First-principles data

DFT-HSE06 run on orthorhombic K2PdS2 (Immm) finished: calculated band gap Eg = 2.26 eV
a test of r²SCAN+U's magnetic order (no splitting calculated) run on tetragonal Fe2AsF3 (I-4m2) finished: average altermagnetic spin splitting (HSE06) = 0.000 eV
DFT-r2SCAN run on hexagonal SrIr3Ge2 (P6/mmm) finished: mean atomic volume = 17.7 Å^3/atom
DFT-r2SCAN run on monoclinic La2OF4 (Cc) finished: mean atomic volume = 13.9 Å^3/atom
r²SCAN+U run on monoclinic SrMo2O2(P2O7)2 (P21/c) finished: heat of formation = -2.48 eV atom⁻¹
r²SCAN+rVV10 run on orthorhombic KNaPtS2 (Cmc21) finished: ρ_calc = 4.88 g/cc, signed distance to the hull of all other phases (positive above) = 9 meV atom⁻¹, cohesive energy (E_coh) = 3.92 eV atom⁻¹
r²SCAN+U run on orthorhombic FeOCl (Imm2) finished: largest local moment = 3.80 μ_B, saturation magnetization = 0.00 T, min(E_non-FM) − EFM = -188 meV per magnetic atom
r²SCAN+rVV10 run on rhombohedral YAc3Te6 (R-3c) finished: heat of formation = -1.81 eV atom⁻¹
DFT-r2SCAN run on rhombohedral Zn3As2 (R3m) finished: net spin moment = 0.00 μ_B/atom
DFT-r2SCAN run on hexagonal Li5FeN2 (P6/mmm) finished: largest local moment = 2.56 μ_B, saturation magnetization = 0.00 T, abs(P(EF)) = 0.0 %, min(E_non-FM) − EFM = -35 meV per magnetic atom
r²SCAN+U+rVV10 run on orthorhombic RbNaMn2O4 (Pmn21) finished: net spin moment = 0.00 μ_B/atom
DFT-HSE06 run on orthorhombic CsCu3TiS4 (C222) finished: calculated band gap Eg = 2.39 eV
r²SCAN+rVV10 run on trigonal SrIn2Te2Br2 (P3m1) finished: ρ_calc = 4.81 g/cc, signed distance to the hull of all other phases (positive above) = 36 meV atom⁻¹, cohesive energy (E_coh) = 3.43 eV atom⁻¹
DFT-r2SCAN run on triclinic SrCaSi2N4 (P-1) finished: mean atomic volume = 13.3 Å^3/atom
DFT-r2SCAN run on half-Heusler YAuSn finished: calculated band gap Eg = 0.13 eV
DFT-r2SCAN run on tetragonal LaMnAsH (P4/nmm) finished: mean atomic volume = 17.9 Å^3/atom
r²SCAN+rVV10 run on triclinic Zr2IBrCl2 (P-1) finished: heat of formation = -1.64 eV atom⁻¹
DFT-r2SCAN run on hexagonal LaAu2Sn (P63/mmc) finished: net spin moment = 0.00 μ_B/atom
DFT-PBE run on Ruddlesden–Popper La4Co3O10 (I4/mmm) finished: heat of formation = -2.37 eV atom⁻¹
DFT-r2SCAN run on monoclinic Y2WO6 (Cm) finished: shear modulus = 71.8 GPa, modulus of elasticity = 190 GPa
AFQMC on cohesion (with the RPA's size correction) run on rhombohedral RbTlO2 (R-3m) finished: cohesive energy from auxiliary-field quantum Monte Carlo = 3.32 eV atom⁻¹, relative correlation contribution to the cohesive energy = 63 %
DFT-PBE run on cubic Mn3Zn (Pm-3n) finished: largest local moment = 1.96 μ_B, saturation magnetization = 0.00 T, abs(P(EF)) = 0.0 %, min(E_non-FM) − EFM = -89 meV per magnetic atom
DFT-r2SCAN run on orthorhombic WRe2Ni (Cmcm) finished: heat of formation = -0.02 eV atom⁻¹
DFT-PBE run on BaSrEr2Se4S (Cmcm) (remark: 4f moments left out) finished: net spin moment = 0.00 μ_B/atom